Simulation summary

Calculations on rhombohedral Cd3MgSSe3 in R3m, No. 160 with TASK yield a mh* (harmonic average over directions) of 0.473 m0.
With DFT (PBEsol), we obtain for tetragonal NbRh2Zn in I4/mmm, No. 139 a near-Fermi-level density of states (DOS, window half-width ≈ 0.2 eV) of 0.381 states/eV per atom, an average Fermi velocity of 5.692 10⁵ m/s, a Hill shear modulus of 82.58 GPa, a VRH Young's modulus of 221.4 GPa, a C11 of 289.6 GPa and a C12 of 187.9 GPa.
Calculations on cubic CP3Zr4 in Pm-3m, No. 221 with PET-OMAD-S (machine-learned potential) yield an elastic-constant Debye temperature TD of 461.6 K.
With r²SCAN50, we obtain for cubic LiPdSiY in F-43m, No. 216 a volume per atom of 16.3 Å³ per atom.
With OFR2, we obtain for monoclinic AlAsGaIn2N3 in Cm, No. 8 (remark: doubtful: it includes the strain energy of another functional's geometry) an E_mix (ref. In2Ga2N3As and In2Al2N3As, both Cm) of 1.340 meV per atom.
With r2SCAN meta-GGA, we obtain for monoclinic Cl5CrK2O in Cm, No. 8 a volume per atom of 26.3 Å³ per atom.
Calculations on orthorhombic Al2PtTa in Cmmm, No. 65 with HISS yield a calculated band gap Eg of 0.00 eV.
With HSE06 hybrid DFT, we obtain for Ga2AlSbAs2 in C222 a formation energy from the elements of 0.01 eV per atom.